Computed values

## Se vacancy with added 2 F near the interface of amorphous Al2O3 on monolayer WSe2, 1.6 Å into the monolayer WSe2 from interface 1
r2SCAN+rVV10 results
remark: one site in one model; the passivant doesn't stay bonded at the defect; includes a wider rearrangement of the stack; the same calculation in HSE06 missed its lab check
transition level above valence band of monolayer WSe2 (-1/-3): 1.33 eV